{"formula": "reaction Ru(dmbd)(CO)2* → Ru(dmbd)(CO)* + CO* on Ru(0001)", "case": "dmbd: 2,3-dimethylbutadiene", "xc": "rev-vdW-DF2", "remark": "this method puts whole depositions too far uphill", "reaction energy at infinite separation of the adsorbed species [eV]": -0.05}
{"formula": "dried amorphous SiO2, with strained, exposed Si and 1.4 free OH per nm²", "case": "reaction Mo(CO)6 → Mo(CO)5* + CO, 1.45 nm² cell", "xc": "r2SCAN+rVV10", "remark": "not checked against measurements; one patch of a glass that a learned potential made; the slab has a lower form", "reaction energy to the adsorbed products, relative to the separated reactants [eV]": 0.24, "overall energy change of reaction from isolated reactants to isolated products [eV]": 0.58, "gaseous product desorption energy [eV]": 0.34}
{"formula": "SiH₄* → SiH₃* + H* on Si-terminated C54-TiSi₂(111) with 17.6 Ti/nm² preadsorbed", "case": "surface cell area 1.36 nm²", "xc": "optB88-vdW//rev-vdW-DF2", "remark": "not checked against measurements; an adsorbed state may be short-lived; it may split as it lands; the program warned about an electronic state", "reaction energy at infinite separation of the adsorbed species [eV]": -2.43}
{"formula": "fragmentation of a C6 chain adsorbed on Mo(321) into surface-bound CCCC and C2", "case": "chain-C6: a chain of bare carbon atoms", "xc": "rev-vdW-DF2", "remark": "not checked against measurements", "reaction energy at infinite separation of the adsorbed species [eV]": -0.60}
{"formula": "the reaction CH3NH* → CH3N* + H* on Si-terminated CoSi2(111)", "xc": "rev-vdW-DF2", "remark": "not checked against measurements", "reaction energy at infinite separation of the adsorbed species [eV]": 0.75}
{"formula": "the reaction CH2CHCO* + O* → CHCHCO* + OH* on Co(0001)", "xc": "rev-vdW-DF2", "remark": "not checked against measurements", "reaction energy at infinite separation of the adsorbed species [eV]": 0.19}
{"formula": "reaction Ti(N(CH3)2)3* → Ti(N(CH3)2)2* + N(CH3)2* on N/Ti-terminated TiN(100)", "xc": "optB88-vdW//rev-vdW-DF2", "remark": "this method puts whole depositions too far uphill", "reaction energy at infinite separation of the adsorbed species [eV]": 0.73}
{"formula": "the reaction CH2CH* → C2H2* + H* on Si-terminated tetragonal MoSi2(112)", "xc": "r2SCAN+rVV10//rev-vdW-DF2", "remark": "not checked against measurements", "reaction energy at infinite separation of the adsorbed species [eV]": -0.23}
{"formula": "the reaction SiHCH2CHCH2* → CH2CHCH2* + SiH* on Si-terminated NiSi2(111)", "xc": "optB88-vdW//rev-vdW-DF2", "remark": "not checked against measurements", "reaction energy at infinite separation of the adsorbed species [eV]": 0.34}
{"formula": "decomposition of surface-bound CCCH₂CH(O)O to surface-bound CCCHCH(O)O and hydrogen adatom on W(110)", "xc": "optB88-vdW//rev-vdW-DF2", "remark": "not checked against measurements", "reaction energy at infinite separation of the adsorbed species [eV]": 0.25}
{"formula": "the reaction CH3CH2CH3* → CH3CH2CH2* + H* on Ir(111)", "xc": "optB88-vdW//rev-vdW-DF2", "remark": "not checked against measurements", "reaction energy at infinite separation of the adsorbed species [eV]": -0.02}
{"formula": "Al(C₂H₅)₃F* + IrF₅* -> Al(C₂H₅)₂F* + Ir(C₂H₅)F₅* on Al/Ir-terminated IrAl (110)", "xc": "rev-vdW-DF2", "remark": "this method puts whole depositions too far uphill; a bond is so stretched that an adsorbate may be little more than its pieces", "reaction energy at infinite separation of the adsorbed species [eV]": 0.37}